Simulation summary

* AlN(0001), with NH2 on three in four of the top Al atoms and NH3 on the rest, carrying the product of Ru(tmm)(CO)3 → Ru(tmm)(CO)2* + CO, reaction Ru(tmm)(CO)2* + H2 → Ru(tmm)(CO)2(H2) (which leaves the surface), 1.00 nm² cell: ωB97M-V//r²SCAN+rVV10 (remark: not checked against measurements; the polar slab has an unscreened field; the precursor's own reaction is doubtful) activation energy E$_{a}$ referenced to the adsorbed state 0.86 eV, ΔE‡ relative to the separated reactants 0.77 eV, reaction energy to the adsorbed products, relative to the separated reactants -0.08 eV, ΔE$_{r}$ for non-interacting reactants going to non-interacting products 0.46 eV, energy required to desorb the gaseous product 0.54 eV
* dimer-reconstructed Si(100)-(2×1) surface with each dimer atom capped by one Cl, etch step (*Si)2(*SiCl)Si• + C2F6(g) → (*Si)2(*SiCl)SiF + CF3(CF2)(g) (the dangling bond taking F from C2F6), lateral cell area of 1.18 nm²: rev-vdW-DF2//r²SCAN+rVV10 (remark: r2SCAN+rVV10 missed its lab check on barriers; semilocal DFT tends to lower or remove radicals' barriers) activation energy E$_{a}$, referenced to the adsorbed state 0.81 eV, saddle-point energy relative to the separated reactants 0.62 eV, barrier for the reverse step, starting from the adsorbed products 1.19 eV, overall activation energy with desorption included, taken as the largest climb from any state to a later one 0.81 eV
* α-quartz SiO$_{2}$(0001) with a geminal silanol density of 9.7 nm⁻², etch step (*O)2SiF2 + COF2(g) → (*O)SiF3 + *OCOF (COF2 breaking the Si-O back bond), periodic slab with a lateral area of 1.44 nm²: rev-vdW-DF2//r²SCAN+rVV10 (remark: r2SCAN+rVV10 missed its lab check on barriers) forward barrier from the adsorbed state 2.63 eV, saddle-point energy relative to the separated-reactant asymptote 2.28 eV, E$_{a}$,rev 1.48 eV, overall energy barrier (largest rise from any state to a later one) 2.63 eV
* otherwise adsorbate-free Si(001)-(2×1), reaction H* + H* → H2(g) (recombinative desorption) at the two atoms of one dimer (Ge-H and Ge-H), 2.36 nm² slab cell: r²SCAN+rVV10 (remark: this method missed its lab check on barriers; a higher saddle may lie on the way; other bonds change too; the surface rearranged as it relaxed) E$_{act}$ 2.02 eV, ΔE‡_rev (adsorbed products) 0.77 eV
* Ge(110), with one H on each top Ge atom, etch step (*Ge)(*GeH)2GeH + HF(g) + H2O(g) → (*Ge)(*GeH)GeHF + *GeH2 + H2O(g) (HF breaking the Ge-Ge chain bond, with H2O as the proton's relay), 1.36 nm² cell: HSE06-D3(BJ)//r²SCAN+rVV10 with a ωB97M-V cluster correction (remark: r2SCAN+rVV10 missed its lab check on barriers; a lower path may exist) forward barrier from the adsorbed state 2.34 eV, saddle-point energy relative to the separated-reactant asymptote 1.70 eV, ΔE‡_rev (adsorbed products → TS) 1.46 eV
* amorphous HfO$_{2}$ with 6.7 OH/nm², reaction Ru(chd)(CO)3 → Ru(chd)(CO)2* + CO (Ru(chd)(CO)3 = tricarbonyl(1,3-cyclohexadiene)ruthenium), lateral cell area: 1.19 nm²: ωB97M-V//r²SCAN+rVV10 (remark: r2SCAN+rVV10 missed its lab check on barriers; one patch of a glass that a learned potential made) activation energy E$_{a}$ referenced to the adsorbed state 1.52 eV, ΔE‡ relative to the separated reactants 0.40 eV
* bare amorphous Al$_{2}$O$_{3}$ surface, reaction Ru(EtCp)2 → Ru(EtCp)* + EtCp* (Ru(EtCp)2 = bis(ethylcyclopentadienyl)ruthenium), lateral cell area: 1.11 nm²: r²SCAN+rVV10 (remark: this method missed its lab check on barriers; includes a rearrangement of the surface; one patch of a glass that a learned potential made; the saddle covers only part of the step) activation energy E$_{a}$ referenced to the adsorbed state 2.25 eV
* non-crystalline Si$_{3}$N$_{4}$ with 4.3 surface NH$_{2}$ and 4.3 surface NH per square nanometer, reaction N-H* + Ru(acac)3 → N-Ru(acac)2* + Hacac (Ru(acac)3 = tris(acetylacetonato)ruthenium), lateral cell area: 2.33 nm²: optB88-vdW//r²SCAN+rVV10 (remark: r2SCAN+rVV10 missed its lab check on barriers; its edge-sharing tetrahedra may be unusually reactive; one patch of a glass that a learned potential made; the slab has a lower form) activation energy E$_{a}$ referenced to the adsorbed state 1.50 eV, ΔE‡ relative to the separated reactants 0.15 eV
* bilayer-stepped 4H-SiC(000$\bar{1}$), otherwise H-saturated, reaction C3H8(g) → CH(CH3)2* + H* (dissociative adsorption) at two neighbouring atoms of a step's edge (bare Si and bare Si), 2.62 nm² slab cell: rev-vdW-DF2//r²SCAN+rVV10 (remark: r2SCAN+rVV10 missed its lab check on barriers; a spin crossing wasn't calculated; a structure isn't fully relaxed; its electronic state is in doubt) E$_{a}$ (relative to the adsorbed state) 0.77 eV, ΔE$_{TS}$ with reactants at infinite separation as reference 0.46 eV, overall energy barrier (largest rise from any state to a later one) 0.77 eV